DFT results

Fe2CoPtNi2 (P4mm) by DFT-PBEsol -> magnetic moment per atom 1.43 μB/atom
Ti2MoNi (Fm-3m), same cell size and shape as Ti2MoAl by DFT-HSE06 -> magnetic moment per atom 0.09 μB/atom